Calculated properties

Task: estimate the DFT-HSE06 result for neutral antisite Nb on the Ti sublattice in TiNbMo2 (F-43m, No. 216) (32-atom supercell).
Answer: DOS near EF (about ±0.4 eV) 0.856 states/eV per atom